DFT results

compound & space group & system & method & E_form [eV] \\
\hline
NiCoSi & P63/mmc & neutral Ni monovacancy (V_{Ni}), Ni-rich & r2SCAN meta-GGA & 0.78 \\